r2SCAN+rVV10 gives rhombohedral Rh3 Se8 [R-3] a formation energy of -0.47 eV per atom. r2SCAN+rVV10 gives the orthorhombic Cd1 Cl3 K1(111) surface [Pnma] a surface energy of 0.37 J/m². the study of a defect (r2SCAN, against HSE06's band edges) predicts that Cu on In's site in ZnIn2GeN4 [I-42m] has a defect's formation energy in mid-gap, under the growth that favours it of 3.15 eV. r2SCAN predicts that NaCu2NbS4 [Pc] (no spin) has a density of 3.26 g/cm³ and a cohesive energy of 4.30 eV/atom.